Simulation summary

Crystal, Space group, Functional, Result
PdRhCoTa, Pmmm, DFT (r2SCAN), ρλ along the worst axis 47.2 ×10⁻¹⁶ Ω m²
PtNi5, P4/mmm, DFT (r2SCAN), d_NN(Ni–Ni) 2.45 Å; d_NN(Pt–Pt) 2.59 Å